Computed values

According to PBEsol on HSE06 geometries, Sc_Si in β-SiC (3C polytype, charge 0, spin 1/2, about C3v symmetry, nucleus: Sc with 4 C at 2.10 to 2.17 Å, part of the defect, 2.17 Å from the atom with the most spin) (remark: not checked against measurements) has a quadrupole coupling eQVzz/h of ⁴⁵Sc of -11.9 MHz.